Simulation summary

At the r2SCAN ΔSCF on r2SCAN+rVV10 geometries level, a Hf atom (in C3H8HfN; bonded to N, and to 4 O of the surface) of the adsorbed product of the step O-H* + (O)2Hf(NEtMe)2* → (O)3Hf(NEtMe)* + HNEtMe (earlier: Hf(NEtMe)4 binds at O-H and loses NEtMe as HNEtMe, then the grafted group loses NEtMe as HNEtMe to another O-H) on hydroxylated monoclinic HfO2(001), with 7.6 bridging OH per nm² (coverage 0.95 per nm²) (remark: its lab check passed, but had no case like this; its calibration, in a metal, may not carry over; the product may have lower forms; less sure for a transition metal in a compound) shows a Hf 4f7/2 core-level binding energy (CLBE, from the surface's pre-adsorption vacuum level, aligned to one measured peak) of 20.98 eV.

At the r2SCAN meta-GGA level, F on O's site in amorphous In-Ga-Zn oxide (In:Ga:Zn = 1:3:6) (remark: a learned potential made the glass; not checked against measurements; a lower hop is often missed; one hop doesn't show how mobile it is) shows a site-to-site σ of the lowest single-hop barrier, F moving in charge state +1 of 0.50 eV.

According to optB88-vdW//rev-vdW-DF2, the reaction HCl* + O* → OH* + Cl* on Si-terminated ZrSi2(021) (axes c < a < b) (remark: the same calculation in rev-vdW-DF2 missed its lab check) has an ETS − EIS, with the reactants adsorbed separately as the initial state of 0.03 eV.

According to PBEsol ΔSCF on HSE06 geometries, an O atom (bonded to 1 Al at 1.78 Å, 1 Ga at 1.87 Å and 1 In at 2.35 Å; bonded to the added Al; 3.9 Å into the amorphous InGa3Zn2O8 from the interface) at Al on Ga's site (charge 0; 2.1 Å into the amorphous InGa3Zn2O8 from the interface) in a stack of amorphous Al₂O₃ on an amorphous InGa₃Zn₂O₈ substrate (remark: atoms' shifts narrowly missed their lab check; one small model of the interface) has an EB(O 1s, with defect) − EB(O 1s, same atom without defect) of -0.09 eV, an O 1s chemical shift due to initial-state effects, relative to the same atom in the defect-free system of -0.32 eV and an O 1s chemical shift due to final-state effects, relative to the same atom in the defect-free system of 0.23 eV.

According to DFT (PBEsol), the band of the skeletal bend at CH bonded to two C (mixed with the C-C stretch of CH bonded to two C; skeletal bend at C bonded to two C and Si; the 2nd highest in wavenumber of 4 such; one mode per cell) at the reacting site after the step O-H* + SiPh(OMe)3 → O-SiPh(OMe)2* + MeOH on hydroxylated (0001) surface of α-Al₂O₃ at a bridging OH coverage of 15.3 nm⁻² (supercell cross-section 1.4 nm²) (remark: not checked against measurements; the product may have lower forms) has an IR intensity per cell with the field normal to the surface of 1.8 km/mol.

According to optB88-vdW on rev-vdW-DF2 geometries, an ordered monolayer of the sulfonic acid C18H38O3S (R-SO3H → RSO3* + ½ H2, R = octadecyl) on bare TiN(100) (3.74 molecules per nm², 1 per cell) (remark: not checked against measurements; noisy by about 0.05 eV) has a Φ_bare of 3.20 eV.

At the RPBE//rev-vdW-DF2 level, HCl* → Cl* + H* on Cl-precovered Rh(211) (5.6 Cl atoms/nm²) (cell cross-section 1.07 nm^2) (remark: the reactant is unbound in this method, so this means little) shows an activation barrier relative to the adsorbed reactant of 0.17 eV.

According to ωB97M-V/SMD//B3LYP-D4, TS3 of the acid hydrolysis of the Si-N bond in SiF₃-NHSiH₃ (a silicon nitride cluster model) with H₃O⁺ in water (2 further explicit waters, etchant at 1 mol/L, associative path; at this point: Si-O forms) has a Si-N WBO (bond to leaving group) of 0.52, an intrinsic atomic orbital (IAO) charge on the Si center of 2.03 e, an IAO charge on the leaving N of -0.94 e and a Wiberg bond index of the forming Si–O bond of 0.04.

At the DD-r2SCAN level, substitutional ruthenium on the titanium site in rutile titanium dioxide (net spin moment: 2 μB for charge 0, 1 μB for charge -1) (remark: depends on the cell's size; the host also self-traps holes; such barriers missed their lab check, and real ones can be far lower) shows a classical h⁺ capture barrier (CCD curve crossing, q_initial = -1) of 0.86 eV and a Marcus barrier height for hole trapping at the defect with charge -1 of 0.88 eV.

At the ωB97X-D3(BJ) level, the insertion reaction Sn(CH₃)₄ + GeH₂ → Sn(GeH₂CH₃)(CH₃)₃ in the gas phase shows a reaction entropy change ΔS at 298 K and a pressure of 1 bar of -137.7 J/(mol K) and a ΔZPVE from reactants to products of 15.6 kJ/mol.

At the PBEsol on rescaled r2SCAN geometries level, a suspended (101)-oriented film, 1.66 nm in thickness, of iridium monosilicide (IrSi) (space group Pnma) (atomic layers: 24, termination: Ir on Si (both surfaces), as-cut outer layer spacing: 0.21 Å) (remark: functionals differ widely on its moments) shows a density of states at the Fermi level of 0.419 states/(eV atom).

According to r2SCAN+rVV10 with HSE06 band edges, Pt on Bi's site in rhombohedral Bi2Se3 (space group R-3m) (remark: a charge may not be stable; a further charge may be stable; this method missed its lab check) has a q_max (stable charge states) of 1 e and a lowest stable charge state of -1 e.